Calculated properties

At the r²SCAN+rVV10//rev-vdW-DF2 level, an adlayer of NH3 on Ru(10-11) (0.93 nm² cell) shows a mean adsorption energy per adsorbate at 1.1 per nm² (negative values mean binding) of -1.32 eV, a mean adsorption energy per adsorbate at 2.2 per nm² (negative values mean binding) of -1.24 eV, a mean adsorption energy per adsorbate at 3.2 per nm² (negative values mean binding) of -1.15 eV, a mean adsorption energy per adsorbate at 4.3 per nm² (negative values mean binding) of -1.05 eV, a mean adsorption energy per adsorbate at 5.4 per nm² (negative values mean binding) of -0.94 eV and a mean adsorption energy per adsorbate at 6.5 per nm² (negative values mean binding) of -0.85 eV. According to r²SCAN+rVV10//rev-vdW-DF2, the molybdenum (321) surface with adsorbed NO (lateral cell area: 1.11 nm²) (remark: the surface itself rearranges) has a mean adsorption energy per adsorbate at 11.7 per nm² (negative values mean binding) of -3.41 eV.